Calculated properties

According to SCAN, a neutral Sn-on-Au antisite (next to 9 Au and 3 Sn) in Au5Sn (R32) (24-atom cell) (remark: doubtful) has a mean density of states in a window of roughly ±0.4 eV centred on EF of 0.286 states/eV per atom.

At the PBE+D3(BJ) level, the S_Se[0] defect (site 1 of 3) in ordered InSe0.75S0.25 (P3m1) (relative to the pure elements, supercell of 32 atoms) shows an energy of formation of -0.25 eV.

According to PBE, a (100)-oriented surface of tetragonal HfO2 (5.4 Å thick) has an IP of 4.85 eV.

According to PBEsol, the S_N defect (site 2 of 3) in ordered Zr0.8Ti0.2N (R-3m) (S doping level: 20%) has a mean density of states in a window of roughly ±0.4 eV centred on EF of 0.415 states/eV per atom.

At the PBE level, InGa5N6 (P3m1) shows an a of 3.273 angstrom and a lattice parameter c of 16.08 angstrom.

According to rev-vdW-DF2, the (001) surface of Sc4InN5 (I4/m) (4.5 Å film) has a calculated smallest direct gap of 1.503 eV.

According to PBEsol, a (11-20)-oriented surface of GeSiCSn (P3m1) (7.4 Å thick) has a mean distance to the closest neighbouring atom of 2.045 angstrom, a distance between the top and bottom atomic planes of the slab of 6.868 angstrom and a closest atom–atom distance of 1.775 angstrom.

According to PBE, GeSi3C3Sn (P3m1) has an a of 3.396 angstrom, a lattice parameter c of 11.48 angstrom, a crystallographic density Dx of 4.512 g/cm3, a mean distance to the closest neighbouring atom of 2.002 angstrom and a closest atom–atom distance of 1.866 angstrom.

According to PBEsol, VMgNaO4 (Cmcm) has an a of 5.602 angstrom, a cell length b of 8.809 angstrom and a lattice parameter c of 6.767 angstrom.

According to RPBE, a (100) film of VO2 (about 9 Å thick, with Se for the outermost O) has an electron work function of 5.08 eV.

At the r2SCAN level, the V_Pt[0] defect (site 1 of 3) in Pt3ZrSi4 (Pm) (relative to the pure elements, supercell of 32 atoms) shows an energy of formation of 1.27 eV.

According to PBEsol, a (010)-oriented surface of MnP-type NiGe (5.2 Å thick) has a mean density of states in a window of roughly ±0.4 eV centred on EF of 0.551 states/eV per atom.

At the PBE level, the H_i[0] defect in ordered Na0.5Li0.5C (C2) (relative to the pure elements, supercell of 24 atoms) shows an energy of formation of 2.13 eV.

At the PBE+D3(BJ) level, BiSb3Se6 (Cm) shows a V/N of 26.7 A^3/atom.

According to PBE, a (110)-oriented surface of MoTiSi4 (F222) (8.2 Å thick) has an electron work function of 4.25 eV.

According to r2SCAN, the V_O[0] defect (site 3 of 6) in ordered Ga1.5Al0.5O3 (Cm) (relative to the pure elements, supercell of 40 atoms) (remark: doubtful: it includes the strain energy of another functional's geometry) has an energy of formation of 5.44 eV.

According to PBEsol, AgLa (Pm-3m) has a mean density of states in a window of roughly ±0.4 eV centred on EF of 1.090 states/eV per atom.

At the HSE06@PBE level, the (110) surface of BeZnO2 (I-42d) (6.0 Å film) shows a calculated VBM–CBM gap of 4.52 eV.

According to PBEsol, Ga4AlAs5 (Cm) has a hole effective mass (harmonic mean over directions) of 0.125 m_0.

At the PET-MAD-S 1.6 (machine-learned potential) level, In2AlGaAs3Sb (Pmm2) shows a longitudinal acoustic velocity (polycrystalline average) of 4.321 km s⁻¹, a transverse wave speed cT in a polycrystalline solid of 2.408 km s⁻¹ and a Debye temperature from elastic constants of 266.1 K.

At the r2SCAN level, the Cl_C defect in Zr2CN (P4/mmm) (1/8 substitution) shows a substitution energy of 1.60 eV.

According to PBE, the Sn_Al defect in C15 Al2Ca (1/16 substitution) has a mean density of states in a window of roughly ±0.4 eV centred on EF of 0.490 states/eV per atom.

According to PBE, a (001)-oriented surface of Fe (Fm-3m) (10.2 Å thick) (remark: doubtful: it includes the strain energy of another functional's geometry) has a surface formation energy of 2.03 J/m². Experiment gives Fe (phase not stated) a mean surface energy of 2 J/m² (at elevated temperature).

According to PET-MAD-S 1.6 (machine-learned potential), a (110)-oriented surface of ZnLi2Ge (F-43m) (10.8 Å thick) has a surface formation energy of 0.76 J/m².

According to HSE06@PBE, a 2D form of PtSnSSe3 (Pm) (layer count 1) (remark: doubtful: the k-points may have missed a band edge, or a crossing of bands) has a calculated VBM–CBM gap of 1.45 eV.

According to r2SCAN, the F_i[0] defect in rock-salt PbSe (Fm-3m) (32 atoms per supercell) has a largest displacement magnitude among host-lattice atoms of 0.276 angstrom.

At the PBEsol level, a (100)-oriented surface of MgBaGe (P4/nmm) (4.6 Å thick) shows an EA of 1.81 eV.

At the PET-MAD-S 1.6 (machine-learned potential) level, a (11-20)-oriented surface of Al2InN3 (P3m1) (9.8 Å thick) shows a surface formation energy of 1.71 J/m².

According to PET-OMAD-S (machine-learned potential), ordered Pt2Ge0.5Si0.5 (C2/m) has a Hill-averaged shear modulus GH of 53.10 GPa, an isotropic Young's modulus in the Voigt–Reuss–Hill (VRH) scheme of 146.6 GPa, a ν (Hill average) of 0.380, a longitudinal acoustic velocity (polycrystalline average) of 4.218 km s⁻¹, a transverse wave speed cT in a polycrystalline solid of 1.857 km s⁻¹ and a Debye temperature from elastic constants of 248.5 K.

According to AM05, the V_Al[0] defect (site 2 of 3) in ordered In0.5Al0.5P0.5As0.5 (Pm) (relative to the pure elements, supercell of 24 atoms) (remark: doubtful: it includes the strain energy of another functional's geometry) has an energy of formation of 4.12 eV.

According to PBEsol, SiO2 (P6422) has a heat of formation of -2.88 eV per atom. In the lab, SiO2 (α) shows a formation enthalpy of -910.7 kJ/mol (single crystal, 298.15 K, calorimetry).

At the PBE level, the V_S[0] defect in greenockite (CdS) (36-atom supercell, Cd-rich conditions) (remark: doubtful: it includes the strain energy of another functional's geometry) shows an energy of formation of 1.00 eV.